DFT results

1. nitrogen vacancy (V_N) in the vicinity of the Si3N4/GaN(1-100) interface, 6.3 Å into the GaN from interface 2, at a site bonded to 4 Ga: hybrid DFT (HSE06) (remark: one site in one model; this method missed its lab check) isotropic Ga-69 hyperfine coupling of the atom with the most spin (charge state 0) 859.3 MHz
2. N vacancy decorated with 2 H atoms in the interfacial region of Al2O3 on Al0.25Ga0.75N(0001), 1.5 Å into the Al0.25Ga0.75N from interface 1, the Ga face, (0001), of Al0.25Ga0.75N against Al2O3: hybrid DFT (HSE06) (remark: one site in one model; this method missed its lab check) isotropic Ga-69 hyperfine coupling of the atom with the most spin (charge state 0) 2435.7 MHz